crystal; symmetry; theory; result
caesium zinc phosphate; P2_1/c, no. 14; r2SCAN with spin–orbit coupling; "hole-band spin splitting 0.00 meV; valence-band spin-splitting coefficient α 0.00 eV Å; conduction band spin-splitting energy 0.00 meV; spin-splitting coefficient αCB 0.00 eV Å"
Li2SnSiS4; Cm, no. 8; r²SCAN; energy separation between the two highest valence bands 0.73 eV
Zn-Ga-Al compound ZnGa4Al4; I4/mmm, no. 139; r²SCAN; "Zn–Ga nearest-neighbor distance 2.82 Å; closest Al–Al contact distance 2.83 Å"
ZrTa2NbB4 (zirconium tantalum niobium boride); Pmm2, no. 25; r²SCAN; calculated band-gap energy (incl. SOC) 0.00 eV
Sc-Ni-Ru compound Sc6NiRu5; Immm, no. 71; r²SCAN; "avg. Bader vol. (Sc) 10.1 Å³; avg. Bader vol. (Ni) 19.0 Å³; avg. Bader vol. (Ru) 22.9 Å³"
Sc-Ta-Al compound ScTaAl4; F-43m, no. 216; r²SCAN; "solar absorptance of an opaque sample 42 %; visible light transmittance of a 10 nm film 13 %; average interband ε₂ between 800 and 2500 nm 36"
Fr3BrF2; Immm, no. 71; r2SCAN+rVV10; "avg. Bader vol. (Fr) 42.0 Å³; avg. Bader vol. (Br) 46.2 Å³; avg. Bader vol. (F) 18.7 Å³"
AgIrF5; C2/c; r²SCAN; volume per atom 16 Å³/atom
AgZnPdF6 (silver zinc palladium fluoride); C2/c, no. 15; r2SCAN shifted to the HSE06 gap; "long-wavelength index of refraction 1.99; ion-clamped dielectric constant 3.97; refractive index at 589 nm 2.42; optical anisotropy Δn in the long-wavelength limit 0.199; birefringence (λ = 589 nm) 0.509; direct-transition absorption onset at α = 1 × 10⁴ cm⁻¹ 1.83 eV"
Ca-Zn-Al compound CaZn3Al2; Cmcm, no. 63; r²SCAN; "absorption cross section per particle volume (C_abs/V) for a small sphere immersed in water, 400 to 700 nm 8.1 μm²/μm³; absorption cross section per particle volume (C_abs/V) for a small sphere immersed in water, 700 to 1350 nm 2.8 μm²/μm³"
Ba-Cu-Ga compound BaCuGa; P-1, no. 2; r2SCAN+rVV10; "Ga 4p PDOS per atom integrated over occupied states 2.9; centroid of the occupied Ga 4p PDOS (EF = 0) -2.12 eV"
K2Cu3P4O12F4; P2_1/c, no. 14; r²SCAN; "electron effective mass for density of states calculations 8.4 m_0; effective density of states in the conduction band at 300 K 6.2e+20 per cm³; spacing of the two lowest conduction bands in the spin channel of the CBM 0.00 eV; opposite-spin CB edge relative to the overall CB minimum 0.09 eV; mh* 5.5 m_0; hole DOS mass mdh 7.9 m_0"